DFT results

gray As (+1% uniaxial strain along [1-100]) was studied in DFT-LDA, where its ΔE vs. the undeformed cell equals 0.435 meV/atom and its applied uniaxial stress (σ > 0 for tension) equals 0.893 GPa. In3GaSb4 in I-42m (-2% uniaxial strain along [110]) was studied in GGA-PBEsol, where its ΔE vs. the undeformed cell equals 2.528 meV/atom and its applied uniaxial stress (σ > 0 for tension) equals -1.249 GPa. Y2In4O9 in Cm, no. 8 (-1% biaxial strain in the (001) plane) was studied in r²SCAN, where its ΔE vs. the undeformed cell equals 2.660 meV/atom and its mean biaxial stress (tension positive) equals -3.077 GPa. HfSn4Se10 in P-3m1, no. 164 (+1.5% biaxial strain in the (0001) plane) was studied in rev-vdW-DF2, where its ΔE vs. the undeformed cell equals 3.986 meV/atom and its mean biaxial stress (tension positive) equals 1.609 GPa. Within GFN1-xTB (tight binding), wurtzite GaAs (+3% biaxial strain in the (11-20) plane) is found to have a ΔE vs. the undeformed cell of 14.90 meV/atom and a mean biaxial stress (tension positive) of 3.208 GPa. vacancy-ordered double perovskite Cs2TeBr6 (+1.5% uniaxial strain along [001], other dimensions held) was studied in PET-MAD-S 1.6 (machine-learned potential), where its ΔE vs. the undeformed cell equals 0.407 meV/atom and its applied uniaxial stress (σ > 0 for tension) equals 0.247 GPa. Within SevenNet-l3i5 (machine-learned potential), Nb12InAl3 in Pmmm, no. 47 (-0.75% uniaxial strain along [010]) is found to have a ΔE vs. the undeformed cell of 0.525 meV/atom and an applied uniaxial stress (σ > 0 for tension) of -1.247 GPa. Within PET-OMAD-S (machine-learned potential), MgZnMo2O8 in P2, no. 3 (+1.5% shear strain between [010] and [001]) is found to have a ΔE vs. the undeformed cell of 0.392 meV/atom and a shear stress component of 0.753 GPa. TiMoCo6 in P-6m2 (-2% biaxial strain in the (0001) plane) was studied in SevenNet-l3i5 (machine-learned potential), where its ΔE vs. the undeformed cell equals 11.04 meV/atom and its mean biaxial stress (tension positive) equals -7.916 GPa. Within PET-OMat-S (machine-learned potential), Ti2AlN in P63/mmc, no. 194 (-1.6% uniaxial strain along [0001]) is found to have a ΔE vs. the undeformed cell of 2.631 meV/atom and an applied uniaxial stress (σ > 0 for tension) of -3.937 GPa. Within DFT-LDA, TiNbN2 in P4/mmm, no. 123 (+0.8% biaxial strain in the (001) plane) (remark: doubtful) is found to have a ΔE vs. the undeformed cell of 2.813 meV/atom. Within r2SCAN+D3(BJ), Hf5S6Te4 in P3m1 (+0.75% biaxial strain in the (0001) plane) is found to have a ΔE vs. the undeformed cell of 0.914 meV/atom and a mean biaxial stress (tension positive) of 0.924 GPa. SnSiO4 in P312 (+1.5% biaxial strain in the (0001) plane) was studied in CHGNet 0.3.0 (machine-learned potential), where its ΔE vs. the undeformed cell equals 3.484 meV/atom and its mean biaxial stress (tension positive) equals 1.989 GPa. beta-HgS in F-43m, no. 216 (+1.5% biaxial strain in the (001) plane, other dimensions held) was studied in Stillinger-Weber (force field), where its ΔE vs. the undeformed cell equals 5.139 meV/atom and its mean biaxial stress (tension positive) equals 2.126 GPa. Within SevenNet-l3i5 (machine-learned potential), MnP-type MoAs in Pnma, no. 62 (+6.75% shear strain between [001] and [010]) is found to have a ΔE vs. the undeformed cell of 9.391 meV/atom and a shear stress component of 2.671 GPa. Within r²SCAN, Zr5Al3 in I4/mcm, no. 140 (-0.75% uniaxial strain along [001]) is found to have a ΔE vs. the undeformed cell of 0.631 meV/atom and an applied uniaxial stress (σ > 0 for tension) of -1.139 GPa.